Calculated properties

When orthorhombic Sr2HfTiO6 [Amm2] is calculated with MACE-MPA-0 (machine-learned potential), the modulus of rigidity (Hill average) is 78.68 GPa and the E_Hill is 197.4 GPa.